First-principles data

tetragonal AlInSe2 (space group I4/mcm)
functional: LDA
computed band gap: 0.00 eV

B2 ScCu (space group Pm-3m)
functional: PBEsol
electrical resistivity at 300 K: 21.2 uOhm cm

Hf2InC MAX phase (space group P63/mmc)
functional: PBEsol
average DOS within approximately ±0.2 eV of the Fermi level: 0.242 states/eV per atom

cubic LuHgSn (space group F-43m)
functional: optB88-vdW
mean atomic volume: 26.8 Å^3/atom